Calculated properties

According to rev-vdW-DF2, a single Cl atom bound to the Ni/Si-terminated NiSi(111) slab already bearing 2.6 H adatoms per nm² (supercell area of 1.16 nm²) (remark: the layer rearranges into a higher form than its reference, and a lower one may exist) has a net QTAIM charge on the adsorbate of -0.73 e, an adsorbate-induced work function change of 0.16 eV and a top harmonic vibrational frequency of the adsorbed species of 320 cm^-1.

According to r²SCAN+rVV10, EtSH adsorbed on GaN(10-10), with one NH2 on each top Ga and one H on each top N (not dissociated, surface concentration 1.01E14 cm-2) has a net atoms-in-molecules (Bader) charge on the adsorbate of -0.04 e and an adsorption-induced vacuum level shift of 0.24 eV.

At the rev-vdW-DF2 level, SiBrN(CH3)2 on a C54 TiSi2(131) surface terminated by both Si and Ti atoms (indexed with a < b < c) (remark: a pose with a barely broken bond is lower; some starts fell apart, so it may be short-lived) shows a net QTAIM charge on the adsorbate of -0.54 e, a work function shift on adsorption at 1 adsorbate per 1.11 nm² of -0.43 eV and a top harmonic vibrational frequency of the adsorbed species of 3040 cm^-1.

According to rev-vdW-DF2, SiH2I adsorbed on Si-terminated tetragonal WSi2(112) precovered with 14.5 Si per nm² (1.24 nm² cell) (remark: an adsorbed state may be short-lived; the search may have missed a lower arrangement of the layer) has a net QTAIM charge on the adsorbate of -0.07 e, an adsorbate-induced work function change of -0.04 eV and a top harmonic vibrational frequency of the adsorbed species of 2138 cm^-1.

According to rev-vdW-DF2, Ni(acac)2 adsorbed on Al/Ni-terminated NiAl(110) precovered with 3.0 C2H5 per nm² (1.64 nm² cell, acac: acetylacetonate) has a net QTAIM charge on the adsorbate of -0.90 e, an adsorbate-induced work function change of -0.58 eV and a top harmonic vibrational frequency of the adsorbed species of 3103 cm^-1.

According to rev-vdW-DF2, CH3 adsorbed on Ru(0001) precovered with 2.9 tmm per nm² (1.02 nm² cell, tmm: trimethylenemethane) has a net QTAIM charge on the adsorbate of -0.32 e, an adsorbate-induced work function change of 0.00 eV and a top harmonic vibrational frequency of the adsorbed species of 2844 cm^-1.

According to rev-vdW-DF2, AlH3(N(CH3)3) adsorbed on Al-terminated Al3Ti(110) precovered with 6.4 I per nm² (supercell area of 1.4 nm²) (remark: an adsorbed state may be short-lived; the layer has a lower arrangement that the search missed) has a net QTAIM charge on the adsorbate of -0.10 e, an adsorbate-induced work function change of -1.06 eV and a top harmonic vibrational frequency of the adsorbed species of 3061 cm^-1.

At the rev-vdW-DF2 level, Si3H8* on Si-terminated NbSi2(10-12) precovered by CH3* at 7.8 nm⁻² (supercell area of 1.53 nm²) (remark: the surface itself rearranges; it may split as it lands; may include a further rebuilding of the surface) shows a net QTAIM charge on the adsorbate of 0.00 e, an adsorbate-induced work function change of -0.04 eV and a top harmonic vibrational frequency of the adsorbed species of 2161 cm^-1.